Calculated properties

| Crystal | Space group | Functional | Remark | Highest zone-center phonon [cm⁻¹] |
|---|---|---|---|---|
| InSiTe4TlZn | I222 | HISS | without LO-TO splitting | 371 |